Hf(H₃SiO₄)₂(OH)₄²⁻ (aq) (octahedral, singlet, ligand bound by 2 O, protonated at O ×6; ligand, in any protonation state: silicate) was studied in ωB97M-V/SMD//B3LYP-D4 with no outer waters, where its lowest Hf–O(L) Wiberg bond order equals 0.52, its highest Hf–O Wiberg bond index to the ligand equals 0.59, its minimum Hf–OH Wiberg bond order equals 0.47 and its largest Wiberg index between hafnium and any coordinated OH⁻ equals 0.74.